DFT results

Compound & Space group & Case & Functional & Relative weight of four-phonon processes in the scattering of heat-conducting phonons at 600 K (r2SCAN+U Boltzmann transport) [%] & Phonon mean free path at 50% cumulative lattice thermal conductivity at 600 K (BTE, r2SCAN+U) [nm] \\
\hline
Ni$_{2}$Ge$_{3}$O$_{8}$ & No. 166 & temperature: 600 & r²SCAN+U & 5.6 & 25.2 \\